monoclinic CdSnSbP [Cc, no. 9] by r2SCAN+rVV10 -> occupied Sb 5s band centre relative to the VBM -9.19 eV, Sb 5p orbital occupancy per atom 3.8, occupied Sb 5p band centre relative to the VBM -2.32 eV, P 3p orbital occupancy per atom 4.1, occupied P 3p band centre relative to the VBM -3.00 eV